Simulation summary

## hexagonal NbAg2 in P6/mmm
MACE-MPA-0 (machine-learned potential) results
remark: without LO-TO splitting
top zone-centre optical mode: 171 1/cm

## trigonal PbCdSnS3 in P3m1
GGA-PBEsol results
elastic constant C13: 52.64 GPa
elastic constant C33: 92.52 GPa
elastic constant C44: 32.40 GPa
Hill-averaged Poisson ratio: 0.326
polycrystalline P-wave velocity: 4.000 km/s
shear sound speed (polycrystalline): 2.031 km/s

## Hf2VS2Se4 in P-3m1, +0.8% uniaxial strain along [0001]
HSE06+D3(BJ) results
remark: doubtful
calculated VBM–CBM gap: 0.45 eV

## tetragonal Zr3Fe2Ni in I4/mmm
GGA-PBEsol results
magnetization M: 0.01 μB/atom

## trigonal Sn6Ge5Si in P3m1, ε_biax = -0.8% in the (0001) plane
HSE results
electronic density of states near the Fermi level (within about 0.4 eV): 0.115 states/eV per atom

## rhombohedral MgCd2Hg2Te5 in R3m
optB88-vdW results
remark: doubtful: it includes the strain energy of another functional's geometry
formation energy per atom: -0.39 eV/atom

## cubic MnNi2Li in Fm-3m
MS-B86bl results
average volume per atom: 11.4 Å³ per atom

## BeZnHg3Te5 in Pm
HSE results
d_min(Hg–first shell): 2.792 Å
maximum first-shell bond length around mercury: 2.825 Å

## hexagonal ZnSnSSe in P63mc
HSE results
calculated minimum direct band gap: 1.438 eV
median energy of optical transitions: 4.846 eV

## trigonal LaBiAl2O6 in P-3m1
MACE-MPA-0 (machine-learned potential) results
remark: without LO-TO splitting
top zone-centre optical mode: 810 1/cm

## hexagonal Mn2IrN in P-6m2
TASK results
remark: doubtful: a missing or small moment may come from starting with too little spin, or none
electronic density of states near the Fermi level (within about 0.2 eV): 0.996 states/eV per atom
average Fermi velocity: 3.171 10⁵ m/s

## monoclinic Sr2GeO2Se2 in C2/m
r²SCAN results
crystallographic density Dx: 5.160 g cm⁻³
average nearest-neighbor distance: 2.244 Å
cell parameter a: 11.64 Å
lattice constant b: 3.888 Å
c lattice constant: 7.212 Å
β angle of the conventional unit cell: 120.3 deg